Relaxed structures from a DFT study of these cases:
- interstitial B in NbSi2 (P6222)
- a neutral Nb vacancy in NbSi2 (P6222)
- B trapped at a vacancy of Nb in NbSi2 (P6222)
- a neutral Si vacancy in NbSi2 (P6222)
- B trapped at a vacancy of Si in NbSi2 (P6222)
- B migration by the interstitial mechanism in NbSi2 (P6222)

They can include metastable forms, forms that only their symmetry keeps from distorting, and reference structures, such as a clean host or a free molecule. Many lattices were held, and may come from another functional. Learned potentials proposed many of the starting structures, and made any amorphous part.

A perfect crystal (NbSi2), loosely relaxed in r2SCAN+rVV10 with the lattice free:
{"group": "P6_222", "cell": {"a": 4.786, "c": 6.571}, "sites": [["Nb", "3d", 0, 0.5, "1/6"], ["Si", "6j", 0.1585, 0.317, 0.5]]}

A supercell (1 B, 54 Nb and 108 Si atoms), relaxed in r2SCAN:
163
Lattice="0 0 13.1813 14.4181 0 0 -7.209 12.4864 0" pbc="T T T"
Si 1.415 0.656 0.917
Si 5.795 11.83 0.917
Si 5.956 0.661 1.097
Si 10.721 0.667 1.102
Nb 13.217 2.047 1.097
Nb 3.618 2.088 1.093
Nb 8.408 2.08 1.099
Si 1.265 3.509 1.096
Si 6.069 3.505 1.097
Si 10.876 3.504 1.093
Si -1.264 4.807 1.097
Si 3.546 4.823 1.098
Si 8.346 4.822 1.099
Nb -3.604 6.243 1.102
Nb 1.206 6.245 1.097
Nb 6.004 6.241 1.097
Si -1.136 7.664 1.099
Si 3.664 7.663 1.098
Si 8.474 7.679 1.097
Si -3.666 8.982 1.093
Si 1.141 8.98 1.097
Si 5.944 8.977 1.096
Nb -6.007 10.439 1.098
Nb -1.198 10.405 1.098
Nb 3.592 10.398 1.093
Si -3.511 11.819 1.102
Si 1.254 11.825 1.097
B 0 0 2.197
Nb 7.209 0 3.292
Nb 12.045 0.017 3.296
Si 4.796 1.308 3.297
Si 9.612 1.315 3.301
Si 2.407 2.85 3.298
Si 7.206 2.848 3.295
Si 11.992 2.868 3.292
Nb 0 4.176 3.301
Nb 4.806 4.166 3.297
Nb 9.611 4.165 3.296
Si -2.405 5.488 3.297
Si 2.404 5.482 3.296
Si 7.208 5.478 3.297
Si 0.002 7.008 3.297
Si 4.805 7.004 3.296
Si 9.614 6.998 3.297
Nb -2.401 8.321 3.295
Nb 2.403 8.32 3.297
Nb 7.21 8.309 3.301
Si -4.782 9.617 3.292
Si 0.004 9.638 3.295
Si 4.803 9.636 3.298
Si -2.403 11.171 3.301
Si 2.414 11.177 3.297
Nb -4.835 12.469 3.296
Si -0.138 1.552 3.477
Si 7.348 10.933 3.477
Si 13.253 0.642 5.534
Si 3.67 0.651 5.485
Si 8.47 0.659 5.491
Nb 1.222 2.081 5.521
Nb 6.004 2.079 5.49
Nb 10.81 2.082 5.493
Si -1.279 3.526 5.51
Si 3.549 3.507 5.494
Si 8.345 3.504 5.492
Si 1.269 4.818 5.496
Si 6.07 4.821 5.492
Si 10.869 4.823 5.495
Nb -1.203 6.244 5.496
Nb 3.605 6.243 5.49
Nb 8.413 6.241 5.496
Si -3.66 7.663 5.495
Si 1.14 7.664 5.492
Si 5.94 7.667 5.496
Si -1.135 8.981 5.492
Si 3.66 8.978 5.494
Si 8.488 8.959 5.51
Nb -3.601 10.404 5.493
Nb 1.206 10.406 5.49
Nb 5.987 10.405 5.521
Si -6.043 11.844 5.534
Si -1.26 11.827 5.491
Si 3.539 11.835 5.486
Si 1.139 0.66 7.707
Si 5.946 0.656 7.685
Si 10.746 0.658 7.69
Nb -1.202 2.085 7.688
Nb 3.604 2.079 7.684
Nb 8.412 2.081 7.686
Si 1.264 3.516 7.699
Si 6.072 3.504 7.687
Si 10.874 3.506 7.691
Si -1.263 4.827 7.698
Si 3.545 4.822 7.69
Si 8.348 4.818 7.691
Nb -3.604 6.243 7.692
Nb 1.202 6.245 7.69
Nb 6.008 6.24 7.69
Si -1.139 7.668 7.691
Si 3.665 7.664 7.69
Si 8.473 7.658 7.699
Si -3.664 8.98 7.691
Si 1.138 8.982 7.687
Si 5.946 8.97 7.699
Nb -1.202 10.405 7.686
Nb 3.606 10.407 7.684
Nb 8.411 10.401 7.688
Si -3.537 11.827 7.691
Si 1.263 11.83 7.685
Si 6.07 11.825 7.707
Nb 2.407 0.001 9.887
Nb 7.209 0 9.884
Si 0.003 1.317 9.868
Si 4.813 1.319 9.877
Si 9.61 1.316 9.884
Si 7.211 2.847 9.884
Si 2.413 2.852 9.877
Si 12.012 2.85 9.885
Nb -0.001 4.16 9.892
Nb 4.809 4.163 9.885
Nb 9.612 4.161 9.889
Si -2.405 5.477 9.89
Si 2.404 5.48 9.886
Si 7.21 5.476 9.888
Si -0.001 7.01 9.888
Si 4.806 7.006 9.886
Si 9.614 7.009 9.89
Nb -2.403 8.325 9.889
Nb 2.401 8.323 9.885
Nb 7.211 8.326 9.892
Si -4.802 9.635 9.885
Si -0.001 9.638 9.884
Si 4.796 9.634 9.877
Si -2.4 11.169 9.884
Si 2.397 11.166 9.877
Si 7.207 11.169 9.868
Nb 4.803 12.484 9.887
Si 13.28 0.688 12.042
Si -6.07 11.798 12.042
Si 3.694 0.656 12.065
Si 8.466 0.662 12.08
Nb 1.192 2.099 12.054
Nb 6.01 2.079 12.08
Nb 10.811 2.084 12.082
Si -1.271 3.504 12.09
Si 3.539 3.508 12.079
Si 8.347 3.507 12.084
Si 1.264 4.827 12.081
Si 6.068 4.819 12.083
Si 10.873 4.822 12.084
Nb -1.2 6.239 12.086
Nb 3.605 6.243 12.085
Nb 8.41 6.247 12.086
Si -3.663 7.664 12.084
Si 1.141 7.667 12.083
Si 5.946 7.659 12.082
Si -1.137 8.979 12.084
Si 3.671 8.978 12.079
Si 8.48 8.982 12.09
Nb -3.602 10.402 12.082
Nb 1.2 10.406 12.08
Nb 6.018 10.387 12.054
Si -1.257 11.824 12.08
Si 3.516 11.83 12.065

A supercell (53 Nb and 108 Si atoms), relaxed in r2SCAN:
161
Lattice="0 0 13.1813 14.4181 0 0 -7.209 12.4864 0" pbc="T T T"
Si 5.939 0.666 1.092
Si 10.759 0.657 1.095
Nb -1.172 2.075 1.11
Nb 3.605 2.096 1.072
Nb 8.415 2.08 1.097
Si 1.271 3.495 1.103
Si 6.063 3.5 1.098
Si 10.893 3.497 1.103
Si -1.257 4.821 1.098
Si 3.542 4.825 1.103
Si 8.35 4.817 1.099
Nb 6.008 6.244 1.099
Nb 10.815 6.236 1.1
Nb 1.2 6.251 1.1
Si -1.146 7.666 1.098
Si 3.665 7.67 1.099
Si 8.474 7.662 1.102
Si -3.674 8.992 1.103
Si 1.122 8.991 1.103
Si 5.952 8.987 1.098
Nb -1.231 10.412 1.11
Nb 3.601 10.407 1.097
Nb 8.41 10.391 1.072
Si 1.256 11.83 1.095
Si 6.076 11.821 1.093
Si 1.295 0.639 1.174
Si -3.697 11.848 1.174
Nb 7.186 0.002 3.296
Nb 12.038 -0.001 3.296
Si 0.075 1.264 3.31
Si 4.732 1.267 3.281
Si 9.613 1.31 3.295
Si 2.404 2.832 3.295
Si 7.187 2.83 3.288
Si 12.037 2.829 3.303
Nb 0.002 4.169 3.291
Nb 4.804 4.17 3.3
Nb 9.612 4.154 3.295
Si -2.4 5.473 3.296
Si 2.404 5.464 3.294
Si 7.207 5.476 3.294
Si -0.003 7.013 3.296
Si 4.808 7.011 3.294
Si 9.611 7.023 3.294
Nb -2.404 8.318 3.291
Nb 2.403 8.333 3.295
Nb 7.211 8.317 3.3
Si -4.807 9.655 3.295
Si -0.022 9.658 3.303
Si 4.828 9.657 3.288
Si -2.477 11.223 3.31
Si 2.402 11.178 3.295
Si 7.283 11.219 3.281
Si 3.51 0.64 5.414
Si -5.913 11.848 5.414
Si 8.462 0.659 5.495
Si 13.28 0.668 5.498
Nb 1.2 2.097 5.518
Nb 5.98 2.075 5.479
Nb 10.81 2.079 5.492
Si -1.255 3.499 5.491
Si 3.538 3.494 5.487
Si 8.335 3.495 5.486
Si 1.264 4.826 5.488
Si 6.061 4.821 5.491
Si 10.871 4.818 5.491
Nb -1.202 6.244 5.49
Nb 8.409 6.237 5.489
Nb 3.607 6.25 5.489
Si -3.667 7.661 5.488
Si 1.144 7.669 5.491
Si 5.954 7.666 5.491
Si -1.148 8.988 5.491
Si 3.68 8.992 5.486
Si 8.477 8.993 5.487
Nb -3.604 10.391 5.518
Nb 1.205 10.408 5.492
Nb 6.035 10.412 5.479
Si -1.265 11.819 5.498
Si 3.553 11.828 5.495
Si 1.139 0.642 7.678
Si 5.928 0.659 7.684
Si 10.752 0.658 7.689
Nb -1.199 2.083 7.694
Nb 3.607 2.08 7.687
Nb 8.405 2.079 7.687
Si 1.267 3.505 7.695
Si 6.063 3.496 7.683
Si 10.878 3.503 7.687
Si -1.262 4.822 7.69
Si 3.542 4.822 7.683
Si 8.347 4.817 7.687
Nb -3.603 6.239 7.688
Nb 1.2 6.248 7.689
Nb 6.008 6.244 7.687
Si -1.141 7.665 7.69
Si 3.668 7.67 7.687
Si 8.473 7.665 7.683
Si -3.67 8.982 7.695
Si 1.137 8.984 7.687
Si 5.952 8.991 7.683
Nb -6.01 10.407 7.687
Nb -1.204 10.404 7.694
Nb 3.61 10.408 7.687
Si -3.542 11.845 7.678
Si 1.263 11.829 7.689
Si 6.087 11.828 7.684
Nb 2.403 0 9.886
Nb 7.207 0 9.886
Nb 12.017 0.001 9.886
Si 0.012 1.314 9.881
Si 4.795 1.314 9.891
Si 9.613 1.317 9.886
Si 2.403 2.841 9.886
Si 7.207 2.847 9.882
Si 12.017 2.847 9.89
Nb 0.001 4.163 9.887
Nb 4.806 4.163 9.885
Nb 9.612 4.16 9.886
Si -2.402 5.476 9.887
Si 2.403 5.475 9.886
Si 7.209 5.476 9.884
Si -0.002 7.011 9.887
Si 4.806 7.011 9.884
Si 9.612 7.012 9.886
Nb -2.404 8.325 9.887
Nb 2.403 8.327 9.886
Nb 7.209 8.325 9.885
Si -4.806 9.646 9.885
Si -0.002 9.64 9.89
Si 4.808 9.64 9.882
Si -2.415 11.173 9.881
Si 2.403 11.17 9.886
Si 7.22 11.174 9.891
Si 3.664 0.643 12.093
Si 8.47 0.66 12.082
Si 13.294 0.66 12.086
Nb 1.2 2.08 12.083
Nb 6.006 2.083 12.076
Nb 10.821 2.079 12.084
Si -1.253 3.495 12.088
Si 3.542 3.504 12.076
Si 8.349 3.502 12.083
Si 1.262 4.823 12.087
Si 6.066 4.823 12.081
Si 10.876 4.818 12.083
Nb -1.202 6.244 12.083
Nb 3.606 6.247 12.081
Nb 8.41 6.24 12.081
Si -3.665 7.664 12.087
Si 1.139 7.669 12.083
Si 5.949 7.664 12.081
Si -1.15 8.992 12.088
Si 3.666 8.986 12.083
Si 8.474 8.983 12.076
Nb -3.603 10.407 12.083
Nb 1.194 10.409 12.084
Nb 6.009 10.404 12.076
Si -6.067 11.844 12.093
Si -1.279 11.827 12.086
Si 3.545 11.827 12.082

A supercell (1 B, 53 Nb and 108 Si atoms), relaxed in r2SCAN:
162
Lattice="0 0 13.1813 14.4181 0 0 -7.209 12.4864 0" pbc="T T T"
Si 1.35 0.617 1.113
Si 5.953 0.666 1.088
Si 10.754 0.654 1.099
Nb -1.198 2.082 1.082
Nb 3.616 2.099 1.062
Nb 8.418 2.08 1.099
Si 1.284 3.521 1.08
Si 6.068 3.502 1.096
Si 10.885 3.501 1.103
Si -1.265 4.817 1.095
Si 3.549 4.83 1.097
Si 8.351 4.82 1.098
Nb 1.201 6.248 1.097
Nb 6.007 6.244 1.095
Nb 10.814 6.236 1.105
Si -1.144 7.663 1.098
Si 3.66 7.665 1.097
Si 8.479 7.665 1.103
Si -3.666 8.982 1.101
Si 1.122 8.986 1.103
Si 5.941 8.97 1.084
Nb -5.985 10.389 1.051
Nb -1.225 10.412 1.109
Nb 3.601 10.408 1.099
Si 1.256 11.827 1.094
Si 6.047 11.835 1.065
Si -3.665 11.842 1.174
Si 0.272 1.508 3.089
Si 7.134 10.99 3.124
Si 4.752 1.263 3.264
Si 9.62 1.303 3.294
Si 7.192 2.833 3.288
Si 12.031 2.832 3.3
Si 2.437 2.863 3.302
Nb -0.002 4.176 3.284
Nb 4.806 4.168 3.299
Nb 9.611 4.161 3.296
Si -2.4 5.476 3.298
Si 2.402 5.474 3.292
Si 7.206 5.478 3.294
Si -0.005 7.006 3.294
Si 4.807 7.001 3.293
Si 9.614 7.026 3.297
Nb -2.401 8.311 3.293
Nb 2.4 8.325 3.296
Nb 7.21 8.31 3.298
Si 4.8 9.632 3.292
Si -4.79 9.668 3.291
Si -0.022 9.65 3.302
Si -2.462 11.224 3.313
Si 2.401 11.176 3.292
Nb -0.016 12.484 3.297
Nb 4.836 12.467 3.291
B 14.391 0.038 4.416
Si 3.579 0.661 5.415
Si 8.451 0.66 5.498
Nb 1.205 2.047 5.506
Nb 5.986 2.074 5.479
Nb 10.792 2.084 5.499
Si -1.259 3.495 5.494
Si 3.538 3.495 5.498
Si 8.335 3.499 5.49
Si 1.264 4.807 5.488
Si 6.063 4.823 5.491
Si 10.871 4.819 5.493
Nb -1.204 6.24 5.494
Nb 3.604 6.243 5.486
Nb 8.409 6.238 5.492
Si -3.666 7.658 5.489
Si 1.141 7.662 5.492
Si 5.949 7.68 5.495
Si -1.141 8.981 5.495
Si 3.671 8.985 5.494
Si 8.483 8.991 5.488
Nb -3.587 10.385 5.519
Nb 1.201 10.403 5.493
Nb 6.007 10.432 5.494
Si -1.253 11.814 5.501
Si 3.517 11.816 5.497
Si -5.72 11.835 5.557
Si 12.988 0.663 5.686
Si 1.136 0.656 7.706
Si 5.935 0.661 7.688
Si 10.718 0.654 7.713
Nb -1.198 2.1 7.731
Nb 3.609 2.08 7.687
Nb 8.4 2.077 7.691
Si 1.271 3.497 7.684
Si 6.065 3.498 7.682
Si 10.879 3.506 7.694
Si -1.266 4.823 7.69
Si 3.542 4.821 7.685
Si 8.347 4.817 7.689
Nb 1.196 6.237 7.686
Nb 6.007 6.244 7.686
Nb 10.813 6.24 7.686
Si -1.144 7.664 7.69
Si 3.664 7.664 7.686
Si 8.472 7.663 7.686
Si -3.67 8.977 7.698
Si 1.134 8.976 7.688
Si 5.938 8.984 7.683
Nb -1.198 10.403 7.699
Nb 3.602 10.4 7.692
Nb 8.402 10.4 7.701
Si -3.517 11.842 7.691
Si 1.254 11.822 7.693
Si 6.082 11.797 7.73
Nb 7.207 -0.001 9.889
Nb 12.014 0.001 9.889
Si 0.01 1.31 9.897
Si 4.798 1.314 9.891
Si 9.604 1.323 9.897
Si 2.404 2.842 9.886
Si 7.207 2.85 9.885
Si 12.004 2.854 9.9
Nb 0 4.158 9.879
Nb 4.805 4.161 9.882
Nb 9.609 4.162 9.888
Si -2.404 5.478 9.888
Si 2.404 5.474 9.881
Si 7.207 5.477 9.883
Si -0.002 7.009 9.884
Si 4.804 7.009 9.881
Si 9.611 7.009 9.886
Nb -2.403 8.322 9.888
Nb 2.402 8.324 9.884
Nb 7.208 8.326 9.882
Si -4.798 9.64 9.889
Si 0 9.635 9.891
Si 4.802 9.634 9.887
Si -2.409 11.168 9.887
Si 2.397 11.168 9.889
Si 7.223 11.167 9.906
Nb -4.805 12.482 9.884
Si 3.679 0.641 12.086
Si 8.47 0.657 12.085
Si 13.296 0.662 12.075
Nb 1.204 2.08 12.087
Nb 6.007 2.084 12.076
Nb 10.821 2.077 12.091
Si -1.256 3.507 12.078
Si 3.542 3.507 12.073
Si 8.346 3.503 12.084
Si 1.26 4.829 12.075
Si 6.067 4.82 12.079
Si 10.874 4.82 12.084
Nb -1.201 6.243 12.083
Nb 3.605 6.247 12.078
Nb 8.407 6.24 12.082
Si -3.663 7.66 12.087
Si 1.138 7.668 12.08
Si 5.948 7.661 12.074
Si -1.149 8.989 12.089
Si 3.663 8.981 12.082
Si 8.478 8.974 12.071
Nb -3.599 10.404 12.085
Nb 1.195 10.406 12.087
Nb 6.005 10.404 12.08
Si -6.072 11.835 12.076
Si -1.275 11.826 12.087
Si 3.538 11.825 12.081

A supercell (54 Nb and 107 Si atoms), relaxed in r2SCAN:
161
Lattice="0 0 13.1813 14.4181 0 0 -7.209 12.4864 0" pbc="T T T"
Si 5.934 0.645 1.1
Si 10.764 0.658 1.095
Nb 3.669 2.119 1.099
Nb 8.413 2.08 1.099
Nb 13.194 2.108 1.103
Si 1.253 3.374 1.112
Si 6.076 3.507 1.098
Si 10.894 3.503 1.105
Si -1.246 4.817 1.096
Si 3.526 4.817 1.097
Si 8.355 4.824 1.098
Nb -3.602 6.245 1.097
Nb 1.201 6.237 1.099
Nb 6.008 6.245 1.097
Si -1.138 7.667 1.098
Si 3.667 7.667 1.1
Si 8.479 7.682 1.091
Si -3.661 8.999 1.099
Si 1.134 8.98 1.097
Si 5.953 8.993 1.101
Nb -1.21 10.408 1.096
Nb 3.614 10.411 1.098
Nb 8.421 10.372 1.092
Si 1.266 11.828 1.096
Si -3.661 11.885 1.083
Si 6.122 11.86 1.098
Si 0.037 1.301 3.241
Si 4.808 1.308 3.3
Si 9.614 1.314 3.296
Si 2.381 2.782 3.273
Si 7.212 2.842 3.299
Si 12.026 2.837 3.309
Nb 0 4.167 3.3
Nb 4.804 4.157 3.289
Nb 9.612 4.163 3.296
Si -2.399 5.477 3.295
Si 2.401 5.465 3.294
Si 7.211 5.479 3.294
Si 0 7.007 3.298
Si 4.805 7.006 3.293
Si 9.61 7.008 3.293
Nb -2.402 8.317 3.296
Nb 2.4 8.319 3.296
Nb 7.208 8.327 3.295
Si -4.806 9.64 3.298
Si -0.006 9.64 3.293
Si 4.81 9.641 3.291
Si -2.42 11.185 3.274
Si 2.403 11.171 3.297
Si 7.226 11.212 3.25
Nb -4.805 12.471 3.336
Nb 0.005 12.483 3.297
Nb 4.796 12.48 3.298
Si 3.652 0.665 5.49
Si 8.469 0.66 5.494
Si 13.291 0.677 5.46
Nb 1.197 2.086 5.504
Nb 6.009 2.08 5.492
Nb 10.812 2.08 5.497
Si -1.257 3.501 5.494
Si 3.533 3.499 5.48
Si 8.351 3.502 5.493
Si 1.263 4.82 5.493
Si 6.064 4.818 5.49
Si 10.874 4.82 5.492
Nb -1.204 6.245 5.496
Nb 3.603 6.245 5.491
Nb 8.411 6.243 5.493
Si -3.668 7.666 5.491
Si 1.14 7.668 5.492
Si 5.947 7.667 5.491
Si -1.144 8.986 5.492
Si 3.665 8.986 5.488
Si 8.466 8.988 5.49
Nb -3.608 10.414 5.486
Nb 1.196 10.407 5.492
Nb 6.007 10.41 5.482
Si -6.075 11.831 5.496
Si -1.266 11.824 5.489
Si 3.547 11.826 5.495
Si 1.133 0.654 7.688
Si 5.943 0.66 7.691
Si 10.757 0.656 7.694
Nb 3.605 2.082 7.688
Nb 8.411 2.081 7.691
Nb 13.214 2.081 7.687
Si 1.266 3.505 7.693
Si 6.067 3.503 7.689
Si 10.878 3.504 7.692
Si -1.261 4.818 7.688
Si 3.542 4.819 7.687
Si 8.347 4.819 7.689
Nb -3.602 6.245 7.688
Nb 1.202 6.245 7.687
Nb 6.008 6.244 7.685
Si -1.138 7.667 7.689
Si 3.668 7.668 7.687
Si 8.474 7.668 7.686
Si -3.668 8.987 7.689
Si 1.139 8.983 7.689
Si 5.945 8.988 7.683
Nb -1.201 10.405 7.69
Nb 3.604 10.406 7.688
Nb 8.408 10.404 7.69
Si -3.542 11.83 7.683
Si 1.265 11.829 7.69
Si 6.068 11.828 7.688
Nb 7.209 -0.001 9.887
Si -0.001 1.308 9.882
Si 4.796 1.308 9.898
Si 9.613 1.313 9.887
Si 2.402 2.834 9.887
Si 7.205 2.846 9.888
Si 12.017 2.84 9.888
Nb 0.006 4.154 9.892
Nb 4.806 4.164 9.887
Nb 9.612 4.162 9.887
Si -2.404 5.474 9.888
Si 2.398 5.476 9.89
Si 7.208 5.479 9.885
Si 0 7.006 9.886
Si 4.806 7.008 9.884
Si 9.611 7.011 9.886
Nb -2.403 8.323 9.883
Nb 2.402 8.32 9.886
Nb 7.206 8.324 9.882
Si -4.806 9.645 9.884
Si 0.001 9.638 9.886
Si 4.806 9.643 9.883
Si -2.404 11.175 9.885
Si 2.405 11.171 9.889
Si 7.232 11.176 9.918
Nb -4.804 12.482 9.874
Nb 4.809 12.484 9.896
Nb 1.187 2.09 12.042
Si 3.595 0.675 12.106
Si 8.467 0.66 12.085
Si 13.322 0.653 12.127
Nb 6.001 2.083 12.089
Nb 10.816 2.079 12.082
Si -1.261 3.503 12.079
Si 3.537 3.508 12.079
Si 8.352 3.503 12.085
Si 1.264 4.801 12.103
Si 6.065 4.827 12.08
Si 10.872 4.82 12.085
Nb -1.207 6.248 12.083
Nb 3.604 6.25 12.081
Nb 8.412 6.243 12.082
Si -3.664 7.668 12.083
Si 1.139 7.66 12.084
Si 5.948 7.667 12.082
Si -1.143 8.985 12.08
Si 3.665 8.984 12.081
Si 8.467 8.998 12.069
Nb -3.6 10.404 12.078
Nb 1.195 10.406 12.082
Nb 5.998 10.399 12.082
Si -1.274 11.832 12.084
Si 3.547 11.829 12.087
Si -6.061 11.869 12.137

A supercell (1 B, 54 Nb and 107 Si atoms), relaxed in r2SCAN:
162
Lattice="0 0 13.1813 14.4181 0 0 -7.209 12.4864 0" pbc="T T T"
B 1.115 0.641 1.095
Si 5.934 0.657 1.095
Si 10.762 0.656 1.093
Nb -1.179 2.083 1.084
Nb 3.573 2.062 1.098
Nb 8.411 2.08 1.097
Si 1.257 3.472 1.116
Si 6.068 3.502 1.098
Si 10.885 3.502 1.098
Si -1.26 4.819 1.097
Si 3.536 4.81 1.101
Si 8.348 4.819 1.098
Nb -3.603 6.243 1.098
Nb 1.203 6.241 1.099
Nb 6.007 6.243 1.098
Si -1.137 7.667 1.098
Si 3.67 7.668 1.099
Si 8.476 7.674 1.098
Si -3.665 8.985 1.098
Si 1.14 8.982 1.098
Si 5.949 8.992 1.103
Nb -5.994 10.423 1.111
Nb -1.202 10.406 1.096
Nb 3.61 10.408 1.098
Si -3.572 11.837 1.08
Si 1.267 11.829 1.097
Si 6.176 11.889 1.098
Nb 2.381 0.007 3.24
Si 0.062 1.282 3.192
Nb 7.207 0.002 3.292
Si 4.801 1.315 3.289
Si 9.618 1.313 3.29
Si 2.401 2.846 3.293
Si 7.208 2.845 3.293
Si 12.027 2.835 3.287
Nb 0.001 4.163 3.295
Nb 4.807 4.161 3.296
Nb 9.615 4.158 3.294
Si -2.401 5.473 3.295
Si 2.404 5.475 3.295
Si 7.21 5.476 3.296
Si 0 7.009 3.296
Si 4.807 7.01 3.297
Si 9.613 7.008 3.295
Nb -2.402 8.323 3.295
Nb 2.404 8.326 3.296
Nb 7.211 8.323 3.297
Si -4.804 9.64 3.297
Si -0.001 9.642 3.294
Si 4.811 9.646 3.293
Si -2.415 11.176 3.285
Si 2.405 11.172 3.294
Si 7.209 11.168 3.298
Nb 4.813 12.485 3.285
Si 3.65 0.656 5.475
Si 8.473 0.658 5.489
Si 13.293 0.667 5.468
Nb 1.197 2.077 5.48
Nb 6.003 2.079 5.489
Nb 10.816 2.08 5.488
Si -1.258 3.495 5.486
Si 3.54 3.499 5.49
Si 8.35 3.502 5.49
Si 1.261 4.819 5.493
Si 6.067 4.82 5.492
Si 10.876 4.818 5.491
Nb -1.201 6.243 5.492
Nb 3.604 6.242 5.494
Nb 8.411 6.242 5.493
Si -3.664 7.665 5.492
Si 1.142 7.665 5.492
Si 5.947 7.666 5.494
Si -1.142 8.984 5.491
Si 3.668 8.983 5.492
Si 8.472 8.984 5.493
Nb -3.605 10.406 5.491
Nb 1.203 10.405 5.491
Nb 6.011 10.405 5.493
Si -6.06 11.831 5.48
Si -1.266 11.827 5.487
Si 3.552 11.828 5.489
Si 1.14 0.658 7.689
Si 5.942 0.657 7.686
Si 10.755 0.658 7.684
Nb -1.199 2.079 7.688
Nb 3.601 2.079 7.688
Nb 8.409 2.08 7.687
Si 1.265 3.499 7.687
Si 6.067 3.502 7.689
Si 10.877 3.502 7.687
Si -1.263 4.816 7.687
Si 3.54 4.817 7.691
Si 8.347 4.818 7.689
Nb -3.605 6.243 7.688
Nb 1.202 6.241 7.689
Nb 6.006 6.242 7.69
Si -1.138 7.666 7.689
Si 3.668 7.667 7.691
Si 8.472 7.667 7.69
Si -3.67 8.984 7.69
Si 1.14 8.982 7.689
Si 5.947 8.984 7.693
Nb -6.008 10.408 7.688
Nb -1.202 10.406 7.687
Nb 3.607 10.406 7.688
Si -3.546 11.831 7.69
Si 1.266 11.829 7.687
Si 6.077 11.832 7.689
Nb 7.209 -0.001 9.884
Nb 12.018 0.002 9.885
Si 0.008 1.32 9.899
Si 4.801 1.313 9.888
Si 9.614 1.314 9.884
Si 2.394 2.834 9.903
Si 7.208 2.846 9.886
Si 12.017 2.846 9.885
Nb 0.001 4.161 9.888
Nb 4.803 4.158 9.889
Nb 9.612 4.162 9.885
Si -2.402 5.478 9.886
Si 2.401 5.472 9.892
Si 7.209 5.476 9.887
Si 0.001 7.007 9.887
Si 4.807 7.01 9.889
Si 9.611 7.012 9.887
Nb -2.403 8.324 9.886
Nb 2.404 8.325 9.888
Nb 7.21 8.326 9.891
Si -4.81 9.646 9.892
Si 0.001 9.639 9.886
Si 4.811 9.645 9.889
Si -2.404 11.17 9.886
Si 2.405 11.172 9.886
Si 7.224 11.18 9.91
Nb -4.811 12.483 9.899
Si 3.664 0.657 12.085
Si 8.472 0.659 12.081
Si 13.275 0.659 12.08
Nb 1.197 2.058 12.139
Nb 6.008 2.081 12.082
Nb 10.814 2.082 12.081
Si -1.26 3.504 12.081
Si 3.542 3.498 12.089
Si 8.35 3.504 12.082
Si 1.26 4.808 12.093
Si 6.067 4.82 12.084
Si 10.874 4.821 12.083
Nb -1.202 6.244 12.083
Nb 3.605 6.239 12.086
Nb 8.409 6.247 12.085
Si -3.667 7.668 12.083
Si 1.143 7.662 12.084
Si 5.949 7.67 12.088
Si -1.14 8.983 12.082
Si 3.667 8.984 12.083
Si 8.467 8.999 12.091
Nb -3.603 10.405 12.083
Nb 1.204 10.405 12.083
Nb 6.01 10.411 12.093
Si -1.262 11.828 12.083
Si 3.553 11.827 12.085
Si -6.065 11.897 12.187
